Simulation summary

compound; system; method; remark; result
amorphous In-Zn oxide (In:Zn = 5:1); "O atom (bonded to 3 In and 1 Zn; 3.29 Å from the defect) at an O vacancy (charge +2; the missing O was bonded to 3 In; nearest metals In at 2.3 Å, In at 2.5 Å, In at 3.0 Å, In at 3.6 Å and In at 3.7 Å)"; r2SCAN meta-GGA; "such values missed their lab check; a learned potential made the glass; includes a lasting rearrangement of the glass"; "quadrupole coupling C_Q of ¹⁷O -2.00 MHz; field-gradient asymmetry η 0.26"
amorphous indium-gallium oxide (1:2 In:Ga); "O atom (bonded to 1 In and 2 Ga; 3.60 Å from the defect) at an O vacancy (charge +2; the missing O was bonded to 2 In and 1 Ga; nearest metals In at 1.6 Å, Ga at 2.6 Å, In at 2.6 Å, Ga at 3.1 Å and Ga at 3.6 Å)"; LAK on r2SCAN geometries; "such values missed their lab check; a learned potential made the glass; includes a lasting rearrangement of the glass"; quadrupole coupling C_Q of ¹⁷O 5.16 MHz